{"compound": "Y6IrO12", "space_group": "R-3", "system": "uniaxial strain ε = +4.5% along [0001]", "method": "HSE06", "calculated VBM–CBM gap [eV]": 2.09}